Within r²SCAN, of the electrons alone, at long wavelengths, BaLaScZrO6 in Pc is found to have a birefringence of 0.022 and a refractive index of 2.137.
VO2F in Cc, monoclinic was studied in r²SCAN+U, of the electrons alone, at long wavelengths, where its birefringence equals 0.521 and its refractive index equals 2.207.